Simulation summary

compound & symmetry & functional & result \\
\hline
tetragonal CaPdPtGa$_{2}$ intermetallic & P4/nmm, tetragonal & r2SCAN & mean Bader basin volume (Ca) 13.7 Å³; mean Bader basin volume (Pd) 21.6 Å³; mean Bader basin volume (Pt) 27.5 Å³; mean Bader basin volume (Ga) 15.4 Å³ \\
Li4Pt3Si & R32 & r2SCAN & mean Bader basin volume (Li) 3.5 Å³; mean Bader basin volume (Pt) 30.1 Å³; mean Bader basin volume (Si) 9.4 Å³ \\
orthorhombic iridium palladium zinc boride Ir$_{8}$PdZnB$_{6}$ & Pmmm, orthorhombic & r2SCAN & mean Bader basin volume (Ir) 15.5 Å³; mean Bader basin volume (Pd) 14.8 Å³; mean Bader basin volume (Zn) 10.9 Å³; mean Bader basin volume (B) 6.0 Å³ \\
triclinic C$_{14}$H$_{9}$ClN$_{4}$O$_{5}$S & P$\bar{1}$, triclinic & r2SCAN+rVV10 & mean Bader basin volume (C) 9.8 Å³; mean Bader basin volume (H) 4.9 Å³; mean Bader basin volume (O) 15.6 Å³; mean Bader basin volume (N) 10.3 Å³; mean Bader basin volume (S) 30.8 Å³; mean Bader basin volume (Cl) 28.4 Å³ \\
tetragonal Sr$_{3}$Cu$_{2}$Sc$_{2}$O$_{5}$S$_{2}$ & I4/mmm, tetragonal & r2SCAN & mean Bader basin volume (Sr) 17.0 Å³; mean Bader basin volume (Cu) 13.2 Å³; mean Bader basin volume (Sc) 8.5 Å³; mean Bader basin volume (O) 14.6 Å³; mean Bader basin volume (S) 23.8 Å³ \\
monoclinic InSbSe & Pm, monoclinic & r2SCAN+rVV10 & mean Bader basin volume (In) 23.6 Å³; mean Bader basin volume (Sb) 41.2 Å³; mean Bader basin volume (Se) 35.0 Å³ \\
Al2W3O12 & Pbcn & r2SCAN & mean Bader basin volume (Al) 3.2 Å³; mean Bader basin volume (W) 11.9 Å³; mean Bader basin volume (O) 17.3 Å³ \\
monoclinic rubidium potassium sodium chloride RbKNaCl$_{3}$ & P2$_{1}$/m, monoclinic & r2SCAN+rVV10 & mean Bader basin volume (Rb) 28.1 Å³; mean Bader basin volume (K) 21.3 Å³; mean Bader basin volume (Na) 9.8 Å³; mean Bader basin volume (Cl) 37.6 Å³ \\
F11H2KTi2 & P-1 & r2SCAN & mean Bader basin volume (K) 19.4 Å³; mean Bader basin volume (Ti) 6.6 Å³; mean Bader basin volume (H) 1.1 Å³; mean Bader basin volume (F) 16.3 Å³ \\
trigonal RbCr(SO$_{4}$)$_{2}$ & P$\bar{3}$, trigonal & r2SCAN+U & mean Bader basin volume (Rb) 26.3 Å³; mean Bader basin volume (Cr) 7.7 Å³; mean Bader basin volume (S) 3.5 Å³; mean Bader basin volume (O) 15.2 Å³ \\
orthorhombic Cu$_{5}$AuZn$_{2}$ intermetallic & Pbam, orthorhombic & r2SCAN & mean Bader basin volume (Cu) 12.0 Å³; mean Bader basin volume (Au) 18.7 Å³; mean Bader basin volume (Zn) 11.6 Å³ \\
orthorhombic barium yttrium silicide BaYSi$_{4}$ & Pbam, orthorhombic & r2SCAN & mean Bader basin volume (Ba) 26.8 Å³; mean Bader basin volume (Y) 16.4 Å³; mean Bader basin volume (Si) 23.5 Å³ \\
monoclinic CaS$_{3}$O$_{10}$ & P2$_{1}$/c, monoclinic & r2SCAN & mean Bader basin volume (Ca) 11.9 Å³; mean Bader basin volume (S) 3.9 Å³; mean Bader basin volume (O) 16.1 Å³ \\
orthorhombic LaYO$_{3}$ & Pnma, orthorhombic & r2SCAN & mean Bader basin volume (La) 19.1 Å³; mean Bader basin volume (Y) 12.1 Å³; mean Bader basin volume (O) 15.1 Å³ \\
YScIn2Te4 & P2/m & r2SCAN+rVV10 & mean Bader basin volume (Y) 16.4 Å³; mean Bader basin volume (Sc) 12.4 Å³; mean Bader basin volume (In) 28.7 Å³; mean Bader basin volume (Te) 41.7 Å³ \\
cubic protactinium telluride Pa$_{7}$Te & Fm$\bar{3}$m, cubic & r2SCAN & mean Bader basin volume (Pa) 24.2 Å³; mean Bader basin volume (Te) 25.8 Å³ \\